DFT results

- Ag$_6$BiO$_8$ in Fm$\bar{3}$m: r²SCAN E$_{form}$ -0.3 eV/atom
- KF$_5$ in Imm2: r2SCAN+rVV10 E$_{form}$ -1.0 eV/atom
- ZrSb$_2$S$_5$ in C2/m: r2SCAN+rVV10 E$_{form}$ -0.8 eV/atom
- CsTlF$_2$ in R$\bar{3}$m: r2SCAN+rVV10 E$_{form}$ -2.4 eV/atom
- CaLu$_2$Se$_4$ in P2/m: r2SCAN+rVV10 E$_{form}$ -2.2 eV/atom
- BaAg$_2$As$_2$ in I4/mmm: r²SCAN E$_{form}$ -0.6 eV/atom
- cotunnite-type CaH2 in Pnma: r2SCAN+rVV10 E$_{form}$ -0.7 eV/atom [measured: formation enthalpy = -44.5 kcal/mol (298 K)]
- LiAl(CN$_2$)$_2$ in C2/m: r²SCAN E$_{form}$ -0.6 eV/atom
- CrPS in Pmn2$_1$: r2SCAN+rVV10 E$_{form}$ -0.7 eV/atom
- K$_2$NaLuCl$_6$ in Fm$\bar{3}$m: r2SCAN+rVV10 E$_{form}$ -2.4 eV/atom
- Cs$_3$LaI$_4$Br$_2$ in P$\bar{4}$: r2SCAN+rVV10 E$_{form}$ -1.9 eV/atom
- Ti$_4$InC$_3$ in R$\bar{3}$m: r²SCAN E$_{form}$ -0.9 eV/atom
- LiAsO$_3$ in Pnma: r²SCAN E$_{form}$ -1.6 eV/atom
- Ba$_2$PdPt in Pmma: r²SCAN E$_{form}$ -0.7 eV/atom
- Cs3Au3Se4 in C2/m: r2SCAN+rVV10 E$_{form}$ -0.7 eV/atom
- PtBeSi3 in R3m: r²SCAN E$_{form}$ -0.2 eV/atom
- KVMoO$_6$ in Cc: GGA-PBEsol E$_{form}$ -2.2 eV/atom
- Ti$_3$Te in Pm$\bar{3}$n: GGA-PBEsol E$_{form}$ -0.4 eV/atom
- BaSr$_2$TiO$_5$ in P4/mmm: r²SCAN E$_{form}$ -3.2 eV/atom
- ScPtZn in Pnma: r2SCAN+rVV10 E$_{form}$ -1.0 eV/atom
- Zr2NH2 in P-3m1: r²SCAN E$_{form}$ -1.2 eV/atom
- Fe$_3$V$_3$AsSe$_3$ in R3m: r²SCAN E$_{form}$ -0.3 eV/atom
- LaPd$_6$B$_2$ in P6/mmm: r²SCAN E$_{form}$ -0.5 eV/atom
- NaZrS$_2$ in P6$_3$/mmc: GGA-PBE E$_{form}$ -1.5 eV/atom
- YB2C2 in P4/mbm: r2SCAN+rVV10 E$_{form}$ -0.6 eV/atom
- Ba$_2$ZnAlGe$_2$ in P3m1: GGA-PBEsol E$_{form}$ -0.5 eV/atom
- Ca$_5$AsCl$_7$ in R$\bar{3}$m: r²SCAN E$_{form}$ -2.5 eV/atom
- Ca$_4$BiBr$_5$ in P2/m: r2SCAN+rVV10 E$_{form}$ -2.0 eV/atom
- TlI$_5$ in Immm: r2SCAN+rVV10 E$_{form}$ -0.2 eV/atom
- ReAlSi in P4/nmm: r²SCAN E$_{form}$ -0.5 eV/atom
- Li$_2$Sb in F$\bar{4}$3m: r²SCAN E$_{form}$ -0.4 eV/atom
- In2SbP in R3m: rev-vdW-DF2 E$_{form}$ -0.1 eV/atom